DFT results

Task: estimate the B3LYP-D4/C-PCM with no outer waters result for aqueous [Hf(HPO4)(OH)4(H2O)]²⁻ (octahedral, singlet, ligand bound by 1 phosphoryl O, protonated at phosphoryl O; ligand, in any protonation state: phosphate).
Answer: bond length from Hf to the ligand's phosphoryl O 2.139 Å, shortest Hf–O(hydroxo) bond distance 2.036 Å, longest Hf–O(hydroxo) distance 2.125 Å and Hf–OH2 bond length 2.353 Å